DFT results

With r2SCAN, we obtain for LiCaN₄ (P4/mmm) a shear modulus of 49 GPa and a Young's modulus of 119 GPa. Calculations on NaScTi2O6 (R-3) with r2SCAN yield a shear modulus of 42 GPa and a Young's modulus of 106 GPa.